First-principles data

With r²SCAN, we obtain for Cu1 Nb1 Pt1 Zn1 (F-43m, no. 216) a mean atoms-in-molecules (AIM) basin volume for Nb of 13.2 Å³, a mean atoms-in-molecules (AIM) basin volume for Pt of 20.9 Å³, a mean atoms-in-molecules (AIM) basin volume for Cu of 12.9 Å³ and a mean atoms-in-molecules (AIM) basin volume for Zn of 11.9 Å³.
Calculations on Ba2 Ca1 Mg3 (P4/mmm, no. 123) with r²SCAN yield a mean atoms-in-molecules (AIM) basin volume for Ba of 36.2 Å³, a mean atoms-in-molecules (AIM) basin volume for Ca of 19.2 Å³ and a mean atoms-in-molecules (AIM) basin volume for Mg of 45.8 Å³.
With r²SCAN, we obtain for ScNiZn2 (Cmcm) a mean atoms-in-molecules (AIM) basin volume for Sc of 11.4 Å³, a mean atoms-in-molecules (AIM) basin volume for Ni of 16.0 Å³ and a mean atoms-in-molecules (AIM) basin volume for Zn of 16.4 Å³.
Calculations on Fe2 O4 Y1 (P-1, no. 2) with r²SCAN+U yield a mean atoms-in-molecules (AIM) basin volume for Y of 12.3 Å³, a mean atoms-in-molecules (AIM) basin volume for Fe of 9.9 Å³ and a mean atoms-in-molecules (AIM) basin volume for O of 14.1 Å³.
Calculations on Ho2 Pb1 S4 (Pnma, no. 62) with r²SCAN yield a mean atoms-in-molecules (AIM) basin volume for Pb of 24.2 Å³, a mean atoms-in-molecules (AIM) basin volume for Ho of 15.3 Å³ and a mean atoms-in-molecules (AIM) basin volume for S of 29.0 Å³.
Calculations on Ga1 Se3 Y4 (Pm-3m, no. 221) with r²SCAN yield a mean atoms-in-molecules (AIM) basin volume for Y of 16.4 Å³, a mean atoms-in-molecules (AIM) basin volume for Ga of 34.2 Å³ and a mean atoms-in-molecules (AIM) basin volume for Se of 31.7 Å³.
Calculations on Ru3 Zr7 (P63mc, no. 186) with r²SCAN yield a mean atoms-in-molecules (AIM) basin volume for Zr of 17.9 Å³ and a mean atoms-in-molecules (AIM) basin volume for Ru of 26.9 Å³.
With r²SCAN+U, we obtain for Mg2 Mn1 O6 Sn1 (R3, no. 146) a mean atoms-in-molecules (AIM) basin volume for Mg of 4.6 Å³, a mean atoms-in-molecules (AIM) basin volume for Mn of 6.8 Å³, a mean atoms-in-molecules (AIM) basin volume for Sn of 10.0 Å³ and a mean atoms-in-molecules (AIM) basin volume for O of 12.8 Å³.
With r²SCAN+rVV10, we obtain for Tl2NdTbSe4 (P2/m) a mean atoms-in-molecules (AIM) basin volume for Tl of 30.9 Å³, a mean atoms-in-molecules (AIM) basin volume for Nd of 19.9 Å³, a mean atoms-in-molecules (AIM) basin volume for Tb of 17.2 Å³ and a mean atoms-in-molecules (AIM) basin volume for Se of 34.3 Å³.
Calculations on Na2BaAg2Sb2 (R-3m) with r²SCAN+rVV10 yield a mean atoms-in-molecules (AIM) basin volume for Na of 10.3 Å³, a mean atoms-in-molecules (AIM) basin volume for Ba of 28.5 Å³, a mean atoms-in-molecules (AIM) basin volume for Ag of 29.0 Å³ and a mean atoms-in-molecules (AIM) basin volume for Sb of 42.4 Å³.
With r²SCAN, we obtain for Ca2 La3 Pd4 (P21/c, no. 14) a mean atoms-in-molecules (AIM) basin volume for Ca of 16.3 Å³, a mean atoms-in-molecules (AIM) basin volume for La of 23.9 Å³ and a mean atoms-in-molecules (AIM) basin volume for Pd of 33.2 Å³.
Calculations on sinhalite (MgAlBO4) with r²SCAN yield a mean atoms-in-molecules (AIM) basin volume for Mg of 4.7 Å³, a mean atoms-in-molecules (AIM) basin volume for Al of 3.1 Å³, a mean atoms-in-molecules (AIM) basin volume for B of 1.2 Å³ and a mean atoms-in-molecules (AIM) basin volume for O of 12.9 Å³.
Calculations on P2 Pd1 (Pa-3, no. 205) with r²SCAN yield a mean atoms-in-molecules (AIM) basin volume for Pd of 15.4 Å³ and a mean atoms-in-molecules (AIM) basin volume for P of 16.0 Å³.
Calculations on Ga2 P2 Rb2 S9 (Pmn21, no. 31) with r²SCAN+rVV10 yield a mean atoms-in-molecules (AIM) basin volume for Rb of 28.8 Å³, a mean atoms-in-molecules (AIM) basin volume for Ga of 12.4 Å³, a mean atoms-in-molecules (AIM) basin volume for P of 10.2 Å³ and a mean atoms-in-molecules (AIM) basin volume for S of 32.0 Å³.
With r²SCAN+rVV10, we obtain for C22H14Br2F4N6O2Zn (C2, no. 5) a mean atoms-in-molecules (AIM) basin volume for F of 15.6 Å³.
With r²SCAN+U, we obtain for O6 Ra2 Sc1 W1 (R-3m, no. 166) a mean atoms-in-molecules (AIM) basin volume for Ra of 23.7 Å³, a mean atoms-in-molecules (AIM) basin volume for Sc of 8.6 Å³, a mean atoms-in-molecules (AIM) basin volume for W of 9.6 Å³ and a mean atoms-in-molecules (AIM) basin volume for O of 12.9 Å³.